Simulation summary

PBEsol predicts that In3Ga3AsP5 in Pm, no. 6 has a mean electron effective mass of 0.08 electron masses.